DFT (r2SCAN) run on Cu (space group Fm-3m, #225), substitutional-interstitial Ti-H pair (Ti on the Cu site), supercell of 108 sites, pair distance 3.15 Å, 3 shared host neighbours, H with 6 neighbouring Cu finished: d_min(H-Cu) = 1.83 Å